{"compound": "a-Ge34As30Te22Se14 (at.%)", "method": "r2SCAN+rVV10", "remark": "a learned potential made the glass; this method failed its lab check; its conductivities tend to be low", "κAF at 600 K [W/(m·K)]": 0.168}
{"compound": "amorphous Si44Ge22S34", "method": "r2SCAN+rVV10", "remark": "a learned potential made the glass; this method failed its lab check; its conductivities tend to be low", "κAF at 100 K [W/(m·K)]": 0.257, "κAF at 150 K [W/(m·K)]": 0.301, "κAF at 200 K [W/(m·K)]": 0.323, "κAF at 250 K [W/(m·K)]": 0.336, "κAF at 400 K [W/(m·K)]": 0.352, "κAF at 500 K [W/(m·K)]": 0.356}
{"compound": "a-C86H14 (2.165 g/cc)", "method": "r2SCAN+rVV10", "remark": "a learned potential made the glass; this method failed its lab check; its conductivities tend to be low", "κAF at 100 K [W/(m·K)]": 0.419, "κAF at 150 K [W/(m·K)]": 0.732, "κAF at 200 K [W/(m·K)]": 1.04, "κAF at 250 K [W/(m·K)]": 1.32, "κAF at 400 K [W/(m·K)]": 1.94, "κAF at 500 K [W/(m·K)]": 2.20}
{"compound": "amorphous Hf61La31Zr8 oxide", "method": "r2SCAN+rVV10", "remark": "a learned potential made the glass; this method failed its lab check; its conductivities tend to be low", "κAF at 600 K [W/(m·K)]": 0.892}
{"compound": "a-SiO2–P2O5–TiO2 (63.5 mol% SiO2, 17.6 mol% P2O5, 18.8 mol% TiO2)", "method": "r2SCAN+rVV10", "remark": "a learned potential made the glass; this method failed its lab check; its conductivities tend to be low", "κAF at 100 K [W/(m·K)]": 0.422, "κAF at 150 K [W/(m·K)]": 0.571, "κAF at 200 K [W/(m·K)]": 0.673, "κAF at 250 K [W/(m·K)]": 0.747, "κAF at 400 K [W/(m·K)]": 0.882, "κAF at 500 K [W/(m·K)]": 0.932}
{"compound": "a-Al2O3–P2O5–SiO2 (53.5 mol% Al2O3, 21.9 mol% P2O5, 24.6 mol% SiO2)", "method": "r2SCAN+rVV10", "remark": "a learned potential made the glass; this method failed its lab check; its conductivities tend to be low", "κAF at 100 K [W/(m·K)]": 0.450, "κAF at 150 K [W/(m·K)]": 0.653, "κAF at 200 K [W/(m·K)]": 0.800, "κAF at 250 K [W/(m·K)]": 0.908, "κAF at 400 K [W/(m·K)]": 1.10, "κAF at 500 K [W/(m·K)]": 1.16}
{"compound": "a-Al42.86O42.86N14.29", "method": "r2SCAN+rVV10", "remark": "a learned potential made the glass; this method failed its lab check; its conductivities tend to be low", "κAF at 100 K [W/(m·K)]": 0.577, "κAF at 150 K [W/(m·K)]": 0.937, "κAF at 200 K [W/(m·K)]": 1.22, "κAF at 250 K [W/(m·K)]": 1.42, "κAF at 400 K [W/(m·K)]": 1.77, "κAF at 500 K [W/(m·K)]": 1.88}
{"compound": "a-Si76N24 (2.615 g/cc)", "method": "r2SCAN+rVV10", "remark": "a learned potential made the glass; this method failed its lab check; its conductivities tend to be low", "κAF at 100 K [W/(m·K)]": 0.431, "κAF at 150 K [W/(m·K)]": 0.603, "κAF at 200 K [W/(m·K)]": 0.710, "κAF at 250 K [W/(m·K)]": 0.777, "κAF at 400 K [W/(m·K)]": 0.871, "κAF at 500 K [W/(m·K)]": 0.897}